Calculated properties

At the rev-vdW-DF2 level, an ordered monolayer of the aminosilane C8H21NSi (O-H* + R-SiMe2(NMe2) → O-SiMe2R* + HNMe2, R = butyl) on hydroxylated monoclinic HfO2(001) at a bridging-OH density of 7.6 nm⁻² (coverage 2.53 molecules nm⁻², 2 per surface cell) (remark: this kind of calculation missed its lab check; such changes were mostly too negative) shows a coating-induced work function change Δφ from the vacuum level shift under flat-band conditions of -0.31 eV. At the ωB97M-V//r²SCAN+rVV10 level, the ligand transfer F* + AlCl(CH3)2 → Cl* + AlF(CH3)2, which hands Cl to a top Cd atom (originally bonded to 7 F) on (111)-oriented CdF2 surface (A = 1.50 nm² per surface cell) (remark: not checked against measurements) shows an energy of the deepest minimum found relative to the separated reactants of -2.90 eV and a ΔE_reaction, most strongly bound state found to noninteracting products of 1.92 eV. At the r²SCAN-D4/SMD//B3LYP-D4 level, Si-Ge bond breaking by H2O, with assistance from NH3, in the water-solvated Si(OH)3-GeH3 cluster model of SiGe (3 extra explicit H2O, [etchant] = 1 M, associative pathway) (remark: this method missed its lab check; in ωB97M-V/SMD it lies below a neighboring minimum, so is no barrier from that side) shows a G(TS2) − G(separated reactants) for H transfer at 25 °C of 40.5 kJ/mol and a Gibbs free energy of TS3 (Si-Ge bond cleavage) relative to the separated reactants at 25 °C of 36.7 kJ/mol. At the r²SCAN+rVV10 level, one NO molecule in organosilicate glass (SiCOH) with one methyl group to each Si (modelled as Si22C22O33H66) (at one cell's lowest site, centred 2.36 Å from the nearest atom of the undisturbed glass, closest contact O to H 2.67 Å, at rest) (remark: the glass is a bond-switching model; the search can miss sites where the gas takes an electron or reacts) shows a QTAIM charge of the molecule of -0.02 e, a spin population on the molecule normalised to that of the free molecule of 0.99, an internuclear distance of the molecule's bond of 1.167 Å, a greatest distance moved by any atom of the glass of 0.33 Å and a distortion energy of the glass matrix of 0.02 eV. According to r²SCAN, polar orthorhombic (Pca21) ZrO2 with Sr on 3.12% of the cation sites and Nb on 6.25% of the cation sites (mechanically free, single SQS configuration Zr29Nb2SrO64, uniform polarization flip, spacer layers turn polar and polar layers turn into spacers) (remark: the same calculation in r2SCAN+rVV10 missed its lab check; real films switch at far lower fields) has a forward-switching intrinsic Ec, from the steepest gradient of the energy–polarization path of 8.3 MV/cm and an ideal coercive field from the steepest point of the switching energy profile, backward of 7.7 MV/cm. According to r²SCAN, Ar bound to the N vacancy in hexagonal tantalum mononitride (TaN) (P-62m) (Ar with 5 Ta and 4 N neighbors) has a QTAIM atomic charge q(Ar) of -0.47 e and a V_Bader(Ar) of 13.2 Å^3. At the r²SCAN+rVV10 level, a C atom (bonded to 3 H and Pt, and to Mo of the surface; one of 2 alike) of intact adsorbed Pt(MeCp)Me3 on adsorbate-free Mo(110) (adsorbed at a surface density of 0.89 × 10¹⁴ per cm²) (remark: partly dissociated, with a bond stretched by over 18%) shows a smallest bonded C–H distance of 1.09 Å, a C-H bond length (max) of 1.15 Å, a C–Pt bond length of 2.11 Å, a C–Mo bond length to the surface of 2.50 Å and a vertical position with respect to the top non-H surface atom prior to adsorption of 2.6 Å. At the ωB97X-D3(BJ) level, gaseous SiF3(iPr-amd) (name: (N,N'-diisopropylacetamidinato)trifluorosilane) shows a net Hirshfeld charge on the Si atom of 0.51 e, a lowest net atomic charge on F from Hirshfeld population analysis of -0.23 e, a highest net charge on an individual fluorine atom from Hirshfeld population analysis of -0.21 e and a q_Hirshfeld(N,N'-diisopropylacetamidinato) of 0.15 e.